DFT results

Formula, Space group, Method, Elastic modulus c46 [GPa]
calcium chromium oxide CaCr₂O₆, "C2/m, No. 12", r2SCAN+U, 23.0